Computed values

| crystal | symmetry | functional | result |
|---|---|---|---|
| ZrVF6 | Fm-3m | r2SCAN+U | spin polarisation of a current along its best direction 0.0 %; largest altermagnetic splitting 0.00 eV; mean altermagnetic splitting 0.000 eV |
| Cr3O5 | C2/c | r2SCAN+U | spin polarisation of a current along its best direction 0.0 %; largest altermagnetic splitting 0.00 eV; mean altermagnetic splitting 0.000 eV; lead of the best altermagnetic order over the best other -57.6 meV per magnetic atom |
| Mn2FeCl6 | C2/m | r2SCAN+U+rVV10 | spin polarisation of a current along its best direction 0.0 %; largest altermagnetic splitting 0.00 eV; mean altermagnetic splitting 0.000 eV |
| LiOsO2F2 | P2/c | r2SCAN | spin polarisation of a current along its best direction 0.0 %; largest altermagnetic splitting 0.00 eV; mean altermagnetic splitting 0.000 eV |
| NaPrMn2O6 | Cmmm | r2SCAN | spin polarisation of a current along its best direction 0.0 %; largest altermagnetic splitting 0.00 eV; mean altermagnetic splitting 0.000 eV; lead of the best altermagnetic order over the best other -21.9 meV per magnetic atom |
| Lu2MnFeO6 | P2_1/c | r2SCAN+U | spin polarisation of a current along its best direction 0.0 %; largest altermagnetic splitting 0.00 eV; mean altermagnetic splitting 0.000 eV; lead of the best altermagnetic order over the best other -13.0 meV per magnetic atom |
| CoFeVO5 | C2/m | r2SCAN+U | spin polarisation of a current along its best direction 0.0 %; largest altermagnetic splitting 0.00 eV; mean altermagnetic splitting 0.000 eV; lead of the best altermagnetic order over the best other -29.5 meV per magnetic atom |
| KReCl6 | C2/c | r2SCAN | spin polarisation of a current along its best direction 0.0 %; largest altermagnetic splitting 0.00 eV; mean altermagnetic splitting 0.000 eV; lead of the best altermagnetic order over the best other -3.0 meV per magnetic atom |
| Cr2VF6 | P2_1/c | r2SCAN | spin polarisation of a current along its best direction 0.0 %; largest altermagnetic splitting 0.00 eV; mean altermagnetic splitting 0.000 eV; lead of the best altermagnetic order over the best other -4.9 meV per magnetic atom |